[PBEsol] RbNaClI in P4mm, (110) surface, 6.5 Å film (remark: doubtful: it includes the strain energy of another functional's geometry): surface energy per unit area = 0.11 J/m2
[PBEsol] (11-20) SrGeTeS6 surface in P312, trigonal, 6.3 Å thick film (remark: doubtful: it includes the strain energy of another functional's geometry): surface energy per unit area = -0.17 J/m2
[MACE-MPA-0 (machine-learned potential)] (11-20) CuPt-type In0.5Ga0.5P surface, 10.0 Å thick film: surface energy per unit area = 0.58 J/m2
[PBE] TaN (tantalum(III) nitride) in P-62m, hexagonal, (10-10) surface plane, 10.6 Å thick film: surface energy per unit area = 3.27 J/m2
[PBE] CoB (cobalt monoboride) in Pnma, orthorhombic, (001) surface plane, 7.8 Å thick film (remark: doubtful: it includes the strain energy of another functional's geometry): surface energy per unit area = 3.26 J/m2
[EAM (force field)] Ru in Fm-3m, (111) surface, 17.6 Å film: surface energy per unit area = 2.67 J/m2
[PBEsol] Hg2ZnSeTe2 in Imm2, (100) surface, 8.8 Å film: surface energy per unit area = 0.20 J/m2
[EAM (force field)] Ag in C2/m, (100) surface, 5.9 Å film: surface energy per unit area = 1.08 J/m2 [experiment: Ag (Fm-3m): mean surface energy = 1.14 J/m² (crystal-vapour)]
[LAK] RbAsF6 (rubidium hexafluoroarsenate(V)) in R-3, rhombohedral, (11-20) surface plane, 7.6 Å thick film (remark: doubtful: it includes the strain energy of another functional's geometry): surface energy per unit area = 0.17 J/m2
[PBEsol] Ag2GaSn in P-6m2, (11-20) surface, 4.8 Å film (remark: doubtful: it includes the strain energy of another functional's geometry): surface energy per unit area = 0.77 J/m2
[PET-OMat-S (machine-learned potential)] (100) CsRb4Ca2As3 surface in I4/mmm, tetragonal, 10.9 Å thick film: surface energy per unit area = 0.18 J/m2
[PET-OMAD-S (machine-learned potential)] GaAl5N6 in P31m, (10-10) surface, 14.1 Å film: surface energy per unit area = 2.35 J/m2
[PBEsol] (10-10) PdAuSn2 surface in P-3m1, trigonal, 10.8 Å thick film: surface energy per unit area = 0.90 J/m2
[PET-OMat-S (machine-learned potential)] (11-20) In2AlP2As surface in P3m1, trigonal, 8.3 Å thick film: surface energy per unit area = 0.61 J/m2
[WC] (0001) hexagonal lanthanum sesquioxide surface, 6.0 Å thick film (remark: doubtful: it includes the strain energy of another functional's geometry): surface energy per unit area = 0.87 J/m2
[SCAN] (010) ordered In0.4Ga0.4Al0.2As surface in Cm, monoclinic, 4.1 Å thick film (remark: doubtful: it includes the strain energy of another functional's geometry): surface energy per unit area = 0.54 J/m2
[PBEsol] (010) ordered In0.5Ga0.5As surface in Cm, monoclinic, 6.2 Å thick film: surface energy per unit area = 0.63 J/m2
[LDA] (001) Ir2SbAsS2 surface in P21, monoclinic, 17.7 Å thick film (remark: doubtful: it includes the strain energy of another functional's geometry): surface energy per unit area = 1.52 J/m2
[PET-OMat-S (machine-learned potential)] Co2P (dicobalt phosphide) in Pnma, orthorhombic, (001) surface plane, 13.1 Å thick film: surface energy per unit area = 1.82 J/m2
[r2SCAN+rVV10] (001) ordered Zr0.5Ti0.5O2 surface in P21, monoclinic, 10.3 Å thick film (remark: doubtful: it includes the strain energy of another functional's geometry): surface energy per unit area = 2.67 J/m2
[r2SCAN+rVV10] Ta2O5 (ditantalum pentoxide) in Cmmm, orthorhombic, (010) surface plane, 19.4 Å thick film (remark: doubtful: it includes the strain energy of another functional's geometry): surface energy per unit area = 0.93 J/m2
[SevenNet-0 (machine-learned potential)] (100) Ga3SbS4 surface in I4/mmm, tetragonal, 8.2 Å thick film: surface energy per unit area = -0.09 J/m2
[r²SCAN] (11-20) ordered Cd0.25Hg0.25Zn0.5S surface in P3m1, trigonal, 3.9 Å thick film (remark: doubtful: it includes the strain energy of another functional's geometry): surface energy per unit area = 0.30 J/m2
[PBEsol] (10-10) Ga3Sc2AlN6 surface in P31m, trigonal, 4.9 Å thick film: surface energy per unit area = 1.68 J/m2
[PBEsol] NiGe (nickel monogermanide) in Pmmn, orthorhombic, (010) surface plane, 10.1 Å thick film (remark: doubtful: it includes the strain energy of another functional's geometry): surface energy per unit area = 1.33 J/m2
[PBE] (110) L10 NiFe surface in P4/mmm, tetragonal, 8.7 Å thick film (remark: doubtful: it includes the strain energy of another functional's geometry): surface energy per unit area = 2.56 J/m2
[PET-OMat-S (machine-learned potential)] (101) RuNiSi4 surface in P4/mmm, tetragonal, 12.7 Å thick film (remark: doubtful: the cells may differ in a second way, such as a distortion that only some of them made, so their differences needn't come from the stated change): surface energy per unit area = 1.03 J/m2
[PBEsol] Ni2Ga3 in P-3m1, (0001) surface, 9.9 Å film (remark: doubtful: it includes the strain energy of another functional's geometry): surface energy per unit area = 1.58 J/m2
[PBEsol] anhydrite (anhydrous calcium sulfate), (001) surface plane, 10.5 Å thick film: surface energy per unit area = 0.36 J/m2
[PBE] (001) Na2LiNi3O6 surface in P-1, triclinic, 12.4 Å thick film (remark: doubtful: it includes the strain energy of another functional's geometry): surface energy per unit area = 0.48 J/m2
[rev-vdW-DF2] (110) cubic zinc monoselenide surface, 10.0 Å thick film (remark: doubtful: it includes the strain energy of another functional's geometry): surface energy per unit area = 0.49 J/m2 [experiment: surface energy = 0.6 J/m² ((110) face, fracture energy, fracture experiments)]
[MACE-MPA-0 (machine-learned potential)] Ga2AlP3 in P3m1, (11-20) surface, 3.9 Å film: surface energy per unit area = 0.70 J/m2